ThSiS4 (space group I-42d) by r²SCAN => hydrogenic donor binding energy 74.8 meV, a_B* of a hydrogen-like donor 7.2 Å, static permittivity ε_s in the screened Coulomb potential of a point charge 13.5
monoclinic Ag2GeHgS4 (space group Pc, monoclinic) by r²SCAN => hydrogenic donor binding energy 11.9 meV, a_B* of a hydrogen-like donor 47.3 Å, static permittivity ε_s in the screened Coulomb potential of a point charge 12.8
LiZr2N3 (space group P-3m1) by r²SCAN => hydrogenic donor binding energy 12.6 meV, a_B* of a hydrogen-like donor 15.0 Å, static permittivity ε_s in the screened Coulomb potential of a point charge 36.0
tetragonal hafnium germanate (HfGeO4) (space group I41/amd, tetragonal) by r²SCAN => hydrogenic donor binding energy 50.7 meV, a_B* of a hydrogen-like donor 10.6 Å, static permittivity ε_s in the screened Coulomb potential of a point charge 13.3
spinel cadmium indium selenide by r²SCAN => hydrogenic donor binding energy 4.7 meV, a_B* of a hydrogen-like donor 104.3 Å, static permittivity ε_s in the screened Coulomb potential of a point charge 14.6
Sr2Mg3Se5 (space group R-3m) by r2SCAN+rVV10 => hydrogenic donor binding energy 40.8 meV, a_B* of a hydrogen-like donor 11.8 Å, static permittivity ε_s in the screened Coulomb potential of a point charge 14.7
tetragonal As8Ga2Ge3Zn3 (space group P-4, tetragonal) by r2SCAN+rVV10 => hydrogenic donor binding energy 9.6 meV, a_B* of a hydrogen-like donor 51.1 Å, static permittivity ε_s in the screened Coulomb potential of a point charge 14.6
pyrite-type MgSe2 (space group Pa-3) by r²SCAN => hydrogenic donor binding energy 111.4 meV, a_B* of a hydrogen-like donor 6.5 Å, static permittivity ε_s in the screened Coulomb potential of a point charge 10.1
orthorhombic (NH4)2InCl5·H2O (space group Pnma, orthorhombic) by r2SCAN+rVV10 => hydrogenic donor binding energy 205.17 meV, a_B* of a hydrogen-like donor 5.6 Å, static permittivity ε_s in the screened Coulomb potential of a point charge 7.0
rhombohedral tin(IV) sulfide (SnS2) (space group R-3m, rhombohedral) by r2SCAN+rVV10 => hydrogenic donor binding energy 96.9 meV, a_B* of a hydrogen-like donor 6.3 Å, static permittivity ε_s in the screened Coulomb potential of a point charge 12.0
cubic lanthanum gallium garnet (La3Ga5O12) (space group Ia-3d, cubic) by r²SCAN => hydrogenic donor binding energy 33.7 meV, a_B* of a hydrogen-like donor 15.6 Å, static permittivity ε_s in the screened Coulomb potential of a point charge 13.5